First-principles data

1. SnTiO3 (space group I4/m, no. 87): HSEsol calculated direct band gap 2.209 eV
2. Cu5Ni (space group P4/mmm, no. 123): r2SCAN (remark: doubtful: it includes the strain energy of another functional's geometry) formation energy from the elements 0.02 eV per atom
3. Bi2SbGaS6 (space group R3m, no. 160): HSE06+D3(BJ) calculated VBM–CBM gap 0.93 eV
4. CrNi2Al3 (space group P4/mmm, no. 123), -2% equibiaxial strain in (001): r2SCAN (remark: not the ground state) lattice constant a 2.830 angstrom, lattice constant c 9.242 angstrom, mass density 5.615 g cm⁻³, mean nearest-neighbour (NN) spacing 2.501 angstrom, minimum first-shell distance around Cr 2.629 angstrom, longest Cr–neighbour distance in the first coordination sphere 3.166 angstrom
5. Li2CN2 (space group I4/mmm, no. 139), +0.5% equibiaxial strain in (001): optB88-vdW mh* (harmonic average over directions) 1.145 mₑ, strain energy 0.122 meV/atom, average of the two in-plane principal stresses (tension taken as positive) 0.328 GPa
6. FeNiAg2 (space group P4mm, no. 99): PBEsol mL (most magnetic element) 0.075 μB
7. Zr2PdSi2 (space group Immm, no. 71): r2SCAN average volume per atom 17.0 Å3/atom
8. Ni7Zn (space group Fm-3m, no. 225): PBEsol+SOC density of electronic states g(E) within roughly 0.2 eV on either side of the Fermi level 1.255 states/eV per atom, maximum site-projected spin moment 0.455 μB, magnitude of the largest atomic orbital magnetic moment 0.038 μB
9. ordered Hf0.5Zr0.5Fe2 (space group F-43m, no. 216), at the lattice parameters of HfFe4Pd: PET-OMat-S (machine-learned potential) Voigt–Reuss–Hill shear modulus 69.53 GPa, aggregate Young's modulus Y (VRH) 171.0 GPa, C11 186.8 GPa, C12 64.76 GPa, C44 75.88 GPa, Poisson's ratio νH in the Hill approximation 0.230
10. HgGaF5 (space group Immm, no. 71): PBEsol mh* (harmonic average over directions) 1.655 mₑ
11. TaO2 (space group I41/a, no. 88), applied [110]–[001] shear of +3%: PBEsol (remark: without LO-TO splitting) maximum zone-center phonon frequency (no LO-TO splitting) 768 cm⁻¹
12. HgMg4SSe4 (space group R3m): PET-MAD-S 1.6 (machine-learned potential) lowest zone-center optical phonon frequency (negative if imaginary) 24.72 cm⁻¹
13. BaSrPbRuO6 (space group F-43m): HSE06 (remark: not the ground state) lowest zone-center optical phonon frequency (negative if imaginary) -154.3 cm⁻¹
14. Co7Pt (space group Fm-3m, no. 225), +2% equibiaxial strain in (001): rMGGAC (remark: doubtful: the cells may be in different spin or electronic states, so their differences needn't come from the stated change) density of electronic states g(E) within roughly 0.2 eV on either side of the Fermi level 0.572 states/eV per atom, electron spin polarization in an energy window around EF -55.32 %, maximum site-projected spin moment 2.025 μB
15. Ca2Al2Se5 (space group P-3m1, no. 164): rSCAN electron effective mass 0.22 mₑ
16. CoPdAu2In (space group P3m1, no. 156): LDA (remark: doubtful: it includes the strain energy of another functional's geometry) formation energy from the elements 0.08 eV per atom
17. Mn2GeSe4 (space group I-42m, no. 121), uniaxially strained by -1.6% along [001]: HSE12s calculated direct band gap 2.472 eV, maximum site-projected spin moment 4.447 μB
18. Hf2GaC (space group R3m, no. 160): HSE06 calculated VBM–CBM gap 0.00 eV
19. Cs2LiYI6 (space group Fm-3m, no. 225), uniaxially strained by +2% along [110]: MS-PBEl strain energy 0.806 meV/atom, uniaxial tensile stress (negative in compression) 0.242 GPa
20. MoPtAu (space group Cmmm, no. 65): EAM (force field) Voigt–Reuss–Hill shear modulus 27.60 GPa, aggregate Young's modulus Y (VRH) 78.19 GPa, Poisson's ratio νH in the Hill approximation 0.417, vL (polycrystal) 3.405 km s⁻¹, aggregate shear-wave velocity VS 1.287 km s⁻¹, Debye temperature derived from elastic moduli 171.8 K
21. Be3HgS4 (space group P-43m, no. 215): HLE17 calculated direct band gap 3.094 eV
22. Ta2WCo9 (space group R3m, no. 160), +0.5% equibiaxial strain in (10-10): PBEsol density of electronic states g(E) within roughly 0.4 eV on either side of the Fermi level 0.984 states/eV per atom, strain energy 0.913 meV/atom, average of the two in-plane principal stresses (tension taken as positive) 2.671 GPa
23. HfPtS3Te (space group P3m1, no. 156), +4.5% axial strain along [0001] at fixed cross-section: HSE12s optical absorption threshold at 10 per micron 1.917 eV, real part of the complex refractive index at 193 nm 2.763, extinction coefficient k at 193 nm 1.755
24. Mn2Ti2CSi2 (space group I4/mmm, no. 139): r2SCAN (remark: doubtful; without LO-TO splitting) maximum zone-center phonon frequency (no LO-TO splitting) 803 cm⁻¹
25. NbPt2Al (space group Fm-3m, no. 225): BLYP calculated VBM–CBM gap 0.00 eV
26. NbGeO4 (space group I-4): PBEsol lowest zone-center optical phonon frequency (negative if imaginary) 65.17 cm⁻¹
27. CS2 (space group P42/mnm, no. 136): PBEsol+D3 electron effective mass 0.97 mₑ
28. InGa6P3As4 (space group R3m, no. 160), +1% equibiaxial strain in (0001): PET-OMAD-S+D3(BJ) (machine-learned potential) average volume per atom 22.0 Å3/atom
29. 2H-TaSe2: HISS+SOC density of electronic states g(E) within roughly 0.2 eV on either side of the Fermi level 0.451 states/eV per atom
30. CoPt2In3 (space group P-3m1, no. 164): r2SCAN (remark: doubtful; without LO-TO splitting) maximum zone-center phonon frequency (no LO-TO splitting) 162 cm⁻¹
31. Sc2NiIn8 (space group P4/mmm, no. 123): MACE-MPA-0 (machine-learned potential) lowest zone-center optical phonon frequency (negative if imaginary) 45.35 cm⁻¹
32. SrAuO2 (space group C2/m, no. 12), -1.5% axial strain along [010] at fixed cross-section: WC electron effective mass 0.43 mₑ